Computed values

Crystal  Space group  Theory  Remark  Electron band mass [mₑ]
V2GaInO8  C2/m, #12  r²SCAN  -  3.30
In2S2BrI  Cm  rVV10  -  0.19
H2AlCoO4  Cm  optPBE-vdW  doubtful  0.74
Pb4Mg3Se2Te5  R3m  GGA-PBEsol  -  0.61
MgZn3S3Te  Pmn21  GGA-PBEsol  -  0.17
Ag3CuS2  R-3m  r²SCAN  -  0.40
Cs2InP  Amm2  SCAN+rVV10  -  0.82
MoMgSrBaO6  F-43m, #216  r²SCAN  -  1.12
RhLiSe2  R-3m, #166  TM  -  0.62
Ga7As5Sb2  I-4m2, #119  r²SCAN  -  0.04
Zn3Hg2CdS6  P3m1, #156  r²SCAN  -  0.13
In5P4As  R3m  GGA-PBEsol  doubtful: the gap is so narrow that the bands may be inverted  0.03
CuAuRb2Te2  C2/m, #12  r²SCAN  -  0.34
AuRaSeF  P4/nmm, #129  HSE12s  -  0.23
Sr2SiF8  C2/m, #12  r²SCAN  -  0.57
HgMg3O4  Cmmm, #65  PBEsol+D3  -  0.21